Computed values

DFT-PBEsol gives a (010) slab of ordered Cd<sub>0.5</sub>Zn<sub>0.5</sub>O (Cmc2<sub>1</sub>, #36) (19.0 Å film) a surface formation energy of 1.11 J/m². DFT-PBEsol gives a (11-20) slab of SnGe<sub>4</sub>S<sub>4</sub>Te (R3m, #160) (3.9 Å film) a surface formation energy of 0.21 J/m².